Computed values

A self-trapped hole in BaYAgSe3 in Cmcm was studied in r²SCAN+rVV10 (remark: no self-trapped carrier was found), where its self-trapping energy equals 0.00 eV. A self-localized electron in cesium hexafluorohafnate in P-3m1 was studied in r2SCAN, where its self-trapping energy equals 1.31 eV, its energy level below the conduction band minimum equals 3.05 eV, its lattice deformation energy equals 1.74 eV and its hopping activation energy E_a equals 0.32 eV. A self-localized electron in MgO5Sn2 in Cmcm was studied in r2SCAN (remark: no self-trapped carrier was found), where its self-trapping energy equals 0.00 eV. Within r2SCAN, a self-localized electron in CdCu2S3SeSi in Cm (remark: no self-trapped carrier was found) is found to have a self-trapping energy of 0.00 eV. Within r²SCAN+rVV10, a self-trapped hole in C14H12Ag2N8S2 in Aea2 (remark: no self-trapped carrier was found) is found to have a self-trapping energy of 0.00 eV. Within r2SCAN, a self-localized electron in wolframite-type magnesium tungstate is found to have a self-trapping energy of 0.39 eV, an energy level below the conduction band minimum of 1.25 eV, a lattice deformation energy of 0.86 eV and a hopping activation energy E_a of 0.07 eV. A self-localized electron in Ag2GeMgO4 in I-4 was studied in r2SCAN (remark: no self-trapped carrier was found), where its self-trapping energy equals 0.00 eV. A self-localized electron in Po4RbSb2 in P-1 was studied in r²SCAN+rVV10 (remark: no self-trapped carrier was found), where its self-trapping energy equals 0.00 eV. Within r2SCAN, a self-localized electron in c-boron nitride (remark: no self-trapped carrier was found) is found to have a self-trapping energy of 0.00 eV. Within r2SCAN, a self-localized electron in In4O9Sc2 in P-3c1 (remark: no self-trapped carrier was found) is found to have a self-trapping energy of 0.00 eV. A self-localized electron in zirconium pyrophosphate in Pnnm was studied in r2SCAN (remark: The perfect crystal gains by a distortion that a defect or a carrier set off in another calculation, so it is probably unstable at 0 K, and these numbers are for the undistorted form), where its self-trapping energy equals 0.84 eV, its energy level below the conduction band minimum equals 2.05 eV, its lattice deformation energy equals 1.21 eV and its hopping activation energy E_a equals 0.34 eV. Within r2SCAN, a self-trapped hole in Y2Mo3O12 in Pba2 is found to have a self-trapping energy of 0.66 eV, an energy level above the valence band maximum of 1.62 eV, a lattice deformation energy of 0.96 eV and a hopping activation energy E_a of 0.66 eV. Within r²SCAN+rVV10, a self-localized electron in CuPSe5Ti in P-1 (remark: no self-trapped carrier was found) is found to have a self-trapping energy of 0.00 eV. Within r2SCAN, a self-localized electron in CdCu2S2Se2Sn in Fmm2 (remark: no self-trapped carrier was found) is found to have a self-trapping energy of 0.00 eV. Within r2SCAN, a self-localized electron in zinc pyroarsenate in C2/c is found to have a self-trapping energy of 0.11 eV, an energy level below the conduction band minimum of 2.25 eV and a lattice deformation energy of 2.14 eV. A self-trapped hole in Sr2ZnP2 in Cmc21 was studied in r²SCAN+rVV10 (remark: no self-trapped carrier was found), where its self-trapping energy equals 0.00 eV. Within r2SCAN, a self-trapped hole in BaZnGaF7 in P21/c is found to have a self-trapping energy of 1.51 eV, an energy level above the valence band maximum of 3.26 eV, a lattice deformation energy of 1.75 eV and a hopping activation energy E_a of 0.59 eV. Within r²SCAN+rVV10, a self-trapped hole (STH) in gallium antimonide (remark: no self-trapped carrier was found) is found to have a self-trapping energy of 0.00 eV. A self-localized electron in indium sulfide in R-3c was studied in r2SCAN (remark: no self-trapped carrier was found), where its self-trapping energy equals 0.00 eV. Within r2SCAN, a self-trapped hole (STH) in B14CaMg in Imma is found to have a self-trapping energy of 0.05 eV, an energy level above the valence band maximum of 0.42 eV and a lattice deformation energy of 0.37 eV. Within r2SCAN, a self-trapped hole (STH) in copper cadmium germanium selenide in Pmn21 (remark: no self-trapped carrier was found) is found to have a self-trapping energy of 0.00 eV. A self-trapped electron in chalcopyrite AgAlSe2 in I-42d was studied in r2SCAN (remark: no self-trapped carrier was found), where its self-trapping energy equals 0.00 eV. A self-localized electron in As2CaGa2 in R-3m was studied in r2SCAN (remark: no self-trapped carrier was found), where its self-trapping energy equals 0.00 eV. A self-trapped hole in Mg2OSe in Pmmn was studied in r2SCAN, where its self-trapping energy equals 0.01 eV, its energy level above the valence band maximum equals 1.08 eV and its lattice deformation energy equals 1.07 eV. A self-trapped electron in Al2Sn(BO3)2F2 in I41/amd was studied in r2SCAN, where its self-trapping energy equals 0.88 eV, its energy level below the conduction band minimum equals 2.43 eV and its lattice deformation energy equals 1.55 eV. A self-trapped hole (STH) in CuAu-ordered AsGa2Sb in P-4m2 was studied in r²SCAN+rVV10 (remark: no self-trapped carrier was found), where its self-trapping energy equals 0.00 eV. Within r²SCAN+rVV10, a self-localized electron in orthorhombic perovskite barium zirconium sulfide (remark: no self-trapped carrier was found) is found to have a self-trapping energy of 0.00 eV. A self-localized electron in Ba2Ga6O11 in Pnnm was studied in r2SCAN (remark: no self-trapped carrier was found), where its self-trapping energy equals 0.00 eV. Within r²SCAN+rVV10, a self-trapped hole (STH) in Cd2MgSe4Zn in I-4 (remark: no self-trapped carrier was found) is found to have a self-trapping energy of 0.00 eV. A self-localized electron in Ga5P3Se3 in Pmm2 was studied in r2SCAN (remark: no self-trapped carrier was found), where its self-trapping energy equals 0.00 eV. A self-localized electron in GeSe3Si in C2/m was studied in r²SCAN+rVV10 (remark: no self-trapped carrier was found), where its self-trapping energy equals 0.00 eV. A self-trapped hole (STH) in Cd3O4Zn in Pmn21 was studied in r2SCAN (remark: no self-trapped carrier was found), where its self-trapping energy equals 0.00 eV.